Compound; Space group; System; Method; Remark; Result
CuAu-ordered AlGaAs2; P-4m2; interstitial C, an ordered alloy, with the pure elements as reservoirs; rev-vdW-DF2 with HSE06 band edges; "a lower state may be missing; not checked against measurements"; "energy of defect formation with the Fermi level at the gap centre 4.40 eV; most stable charge state with the Fermi level at midgap -1 e"
Ge; -; substitutional H, with the pure elements as reservoirs; HSE06; "an unsure finite-size correction; not checked against measurements"; "energy of defect formation with the Fermi level at the gap centre 2.64 eV; most stable charge state with the Fermi level at midgap -1 e; formation energy (charge 0, Fermi level at VBM) 2.87 eV; formation energy (charge -1, Fermi level at VBM) 3.02 eV; formation energy (charge -2, Fermi level at VBM) 3.40 eV; formation energy (charge -3, Fermi level at VBM) 3.98 eV"
tetragonal ZrO2; -; Ru on the Zr site, with the pure elements as reservoirs; r2SCAN with HSE06 band edges; not checked against measurements; "energy of defect formation with the Fermi level at the gap centre 9.25 eV; most stable charge state with the Fermi level at midgap 0.00 e"
zinc-blende AlAs; F-43m; La on Al's site, with the pure elements as reservoirs; r2SCAN with HSE06 band edges; "not converged with the cell's size; not checked against measurements"; "energy of defect formation with the Fermi level at the gap centre 0.27 eV; most stable charge state with the Fermi level at midgap 0.00 e"
cuprite Cu2O; -; interstitial Ru, with the pure elements as reservoirs; HSE06; "a lower state may be missing; the guest may have taken a host atom's site; a hybrid suits this metal reservoir poorly; not checked against measurements"; "energy of defect formation with the Fermi level at the gap centre 4.06 eV; most stable charge state with the Fermi level at midgap 0.00 e; formation energy (charge +1, Fermi level at VBM) 3.06 eV; formation energy (charge 0, Fermi level at VBM) 4.06 eV"
zinc-blende GaSb; F-43m; interstitial W, with the pure elements as reservoirs; HSE06; "an unsure finite-size correction; a lower state may be missing; a hybrid suits this metal reservoir poorly; not checked against measurements"; "energy of defect formation with the Fermi level at the gap centre 4.86 eV; most stable charge state with the Fermi level at midgap 1 e; formation energy (charge +2, Fermi level at VBM) 4.32 eV; formation energy (charge +1, Fermi level at VBM) 4.42 eV; formation energy (charge 0, Fermi level at VBM) 4.96 eV"
α-quartz GeO2; P3_121; interstitial Mg, with the pure elements as reservoirs; HSE06; "a lower state may be missing; not checked against measurements"; "energy of defect formation with the Fermi level at the gap centre -3.31 eV; most stable charge state with the Fermi level at midgap 2 e; formation energy (charge +2, Fermi level at VBM) -9.16 eV; formation energy (charge 0, Fermi level at VBM) -0.92 eV"
zinc-blende InAs; F-43m; Sb on In's site, with the pure elements as reservoirs; r2SCAN+rVV10 with HSE06 band edges; not checked against measurements; "energy of defect formation with the Fermi level at the gap centre 1.32 eV; most stable charge state with the Fermi level at midgap 2 e"
ZnO; -; P on the Zn site, with the pure elements as reservoirs; rev-vdW-DF2 with HSE06 band edges; "an unsure finite-size correction; not checked against measurements"; "energy of defect formation with the Fermi level at the gap centre -2.15 eV; most stable charge state with the Fermi level at midgap 3 e"
ZrHfO4; Cmmm; Ta on the Zr site, with the pure elements as reservoirs; HSE06; "a hybrid suits this metal reservoir poorly; not checked against measurements"; "energy of defect formation with the Fermi level at the gap centre 1.16 eV; most stable charge state with the Fermi level at midgap 1 e; formation energy (charge +1, Fermi level at VBM) -1.50 eV; formation energy (charge 0, Fermi level at VBM) 3.01 eV"
polar orthorhombic HfO2; Pca2_1; interstitial Mo, with the pure elements as reservoirs; r2SCAN with HSE06 band edges; "a lower state may be missing; not checked against measurements"; "energy of defect formation with the Fermi level at the gap centre 5.46 eV; most stable charge state with the Fermi level at midgap 2 e"
cubic Sc2O3; Ia-3; H on the O site, with the pure elements as reservoirs; r2SCAN with HSE06 band edges; not checked against measurements; "energy of defect formation with the Fermi level at the gap centre 4.18 eV; most stable charge state with the Fermi level at midgap 1 e"
GeSi3; P-4m2; Rh on the Ge site, an ordered alloy, with the pure elements as reservoirs; r2SCAN with HSE06 band edges; not checked against measurements; "energy of defect formation with the Fermi level at the gap centre 0.42 eV; most stable charge state with the Fermi level at midgap 1 e"
anatase TiO2; I4_1/amd; Cl on the O site, with the pure elements as reservoirs; rev-vdW-DF2 with HSE06 band edges; "not converged with the cell's size; not checked against measurements"; "energy of defect formation with the Fermi level at the gap centre 2.00 eV; most stable charge state with the Fermi level at midgap 1 e"
cubic BAs; F-43m; Mg on B's site, with the pure elements as reservoirs; r2SCAN with HSE06 band edges; not checked against measurements; "energy of defect formation with the Fermi level at the gap centre 2.46 eV; most stable charge state with the Fermi level at midgap -1 e"
MgO; -; Cu on the Mg site, with the pure elements as reservoirs; rev-vdW-DF2 with HSE06 band edges; not checked against measurements; "energy of defect formation with the Fermi level at the gap centre 5.08 eV; most stable charge state with the Fermi level at midgap 0.00 e"